Computed values

shorted FeCAP made of (001)-oriented Pca21 ZrO2 and (111)-oriented, titanium-terminated TiN electrodes, 8 cation planes thick, rock-salt TiN strained to fit the film, abrupt single-domain model, polarization counted from cubic fluorite, with 1/2 F added for each outermost cation at its top interface, polarized toward the top interface
functional: HSE06 band edges on the r2SCAN+rVV10 line-up
remark: this method missed its lab check
n-type Schottky barrier with polarisation pointing away from the interface: 1.28 eV
n-type SBH (polarization into the interface): 1.24 eV
hole Schottky barrier height with polarization pointing away from the interface: 4.30 eV
φ_Bp at the interface where P points from the film into the electrode: 4.33 eV

a shorted capacitor of wurtzite Al0.67Sc0.33N (0001) between Ru(0001) electrodes, 8 cation planes thick, ordered alloy with zigzag chains of the rarer cation, hcp Ru strained to fit the film, abrupt single-domain model, with 1 N added for each outermost cation at its top interface, polarized toward the top interface
functional: PBEsol on r2SCAN+rVV10 geometries
remark: the same calculation in HSE06 missed its lab check
n-type Schottky barrier with polarisation pointing away from the interface: 1.24 eV
n-type SBH (polarization into the interface): 1.65 eV
hole Schottky barrier height with polarization pointing away from the interface: 1.65 eV
φ_Bp at the interface where P points from the film into the electrode: 1.24 eV

WZ AlN(0001) between (0001)-oriented ruthenium plates with no voltage across them, 8 cation planes thick, hcp Ru strained to fit the film, abrupt single-domain model, with 1/3 N added for each outermost cation at its top interface, polarized away from the top interface
functional: r2SCAN+rVV10
remark: the same calculation in HSE06 missed its lab check
n-type Schottky barrier with polarisation pointing away from the interface: 2.50 eV
n-type SBH (polarization into the interface): 3.20 eV
hole Schottky barrier height with polarization pointing away from the interface: 2.44 eV
φ_Bp at the interface where P points from the film into the electrode: 1.75 eV

shorted capacitor of monoclinic (P21/c) Hf0.5Zr0.5O2 (001) between Ni(001) electrodes, 8 cation planes thick, ordered alloy, clamped to the polar phase's lattice, twofold axis a along the polar phase's long axis, fcc Ni strained to fit the film, abrupt single-domain model
functional: RPBE on r2SCAN+rVV10 geometries
remark: the same calculation in HSE06 missed its lab check
electron barrier height averaged over both interfaces: 1.12 eV
hole barrier height averaged over both interfaces: 2.80 eV